{"formula": "bare amorphous HfO2", "case": "reaction Hf(NMe2)4 → Hf(NMe2)3* + NMe2* (Hf(NMe2)4 = tetrakis(dimethylamido)hafnium) at a full inhibitor layer of butanethiol (bound by BuSH → C4H9S* + H*; 0.8 per nm²), 1.19 nm² cell", "xc": "r2SCAN+rVV10", "remark": "not checked against measurements; one patch of a glass that a learned potential made", "energy of the adsorbed products relative to the separated reactants [eV]": -2.37}
{"formula": "TiN(111) capped by 1 ML O in the next-layer N positions, with one in three O bearing H", "case": "reaction O-H* + Hf(OtBu)4 → O-Hf(OtBu)3* + tBuOH (Hf(OtBu)4 = tetrakis(tert-butoxo)hafnium), 1.62 nm² supercell, gas pressure 10 Pa", "xc": "transition-state theory on rev-vdW-DF2//r2SCAN+rVV10", "remark": "this method missed its lab check on sticking probabilities; a lower, reacted state exists; no saddle was found", "log10 of the net rate per site in s⁻¹ at 150 °C, ignoring competing reactions": 4.0, "log10 of the net rate per site in s⁻¹ at 250 °C, ignoring competing reactions": 2.2, "log10 of the net rate per site in s⁻¹ at 350 °C, ignoring competing reactions": 0.4, "log10 of the net rate per site in s⁻¹ at 450 °C, ignoring competing reactions": -0.9}
{"formula": "bare Ru(0001) slab", "case": "reaction Ta(NtBu)(NMe2)3 → C10H26N4Ta* + H* (by C-H scission; Ta(NtBu)(NMe2)3 = (tert-butylimido)tris(dimethylamido)tantalum) at a full inhibitor layer of butanethiol (bound by BuSH → C4H9S* + ½ H2; 5.7 per nm²), less one molecule per cell,, supercell area of 1.57 nm²", "xc": "r2SCAN+rVV10", "remark": "an unconfirmed saddle", "Bader atomic charge of the Ru atom taking part in the reaction, at the transition state [e]": 0.08, "Bader atomic charge of the C atom taking part in the reaction, at the transition state [e]": -0.16, "Bader atomic charge of the H atom taking part in the reaction, at the transition state [e]": -0.07}
{"formula": "non-crystalline SiO2 with 4.1 surface OH groups per square nanometer", "case": "tricarbonyl(trimethylenemethane)ruthenium adsorbed on a full inhibitor layer of (dimethylamino)dimethyl(octyl)silane (bound by SiMe2(nOct)(NMe2) + H* → SiC10H23* + C2H7N; 2.8 per nm²), less one molecule per cell,, supercell area of 1.45 nm²", "xc": "ωB97M-V//r2SCAN+rVV10", "remark": "not checked against measurements; one patch of a glass that a learned potential made; the reference layer relaxed to a lower form; the slab has a lower form", "adsorption energy for molecular (undissociated) adsorption, negative if favourable [eV]": -0.78}